{"compound": "AlNbC2", "space_group": "R-3m", "system": "(11-20) face, 9.3 Å film", "method": "DFT-r2SCAN", "surface energy σ [J/m²]": 2.81}
{"compound": "Zr4CrZn3", "space_group": "P4/mmm", "system": "(110) face, 6.9 Å film", "method": "DFT-HSE06", "remark": "doubtful: it includes the strain energy of another functional's geometry", "surface energy σ [J/m²]": 1.52}
{"compound": "K3OBr", "space_group": "P4/mbm", "system": "(101) surface, 10.6 Å film", "method": "HISS", "remark": "doubtful: it includes the strain energy of another functional's geometry", "surface energy σ [J/m²]": 0.33}
{"compound": "neptunium nitride (NpN)", "space_group": "Fm-3m", "system": "(001) face, 4.8 Å film", "method": "DFT-HSE06", "remark": "doubtful: it includes the strain energy of another functional's geometry", "surface energy σ [J/m²]": 0.82}
{"compound": "MgPb2S3", "space_group": "Immm", "system": "(100) face, 7.9 Å film", "method": "MS1", "remark": "doubtful: it includes the strain energy of another functional's geometry", "surface energy σ [J/m²]": 0.43}
{"compound": "Hf2PdGe2", "space_group": "P4/mbm", "system": "(100) face, 9.8 Å film", "method": "DFT (LDA)", "remark": "doubtful: it includes the strain energy of another functional's geometry", "surface energy σ [J/m²]": 2.14}
{"compound": "RbNaO", "space_group": "P4/nmm", "system": "(100) face, 4.0 Å film", "method": "WC", "remark": "doubtful: it includes the strain energy of another functional's geometry", "surface energy σ [J/m²]": 0.13}
{"compound": "Pt2Ni3", "space_group": "I4/mmm", "system": "(101) face, 5.3 Å film", "method": "DFT-r2SCAN", "surface energy σ [J/m²]": 2.11}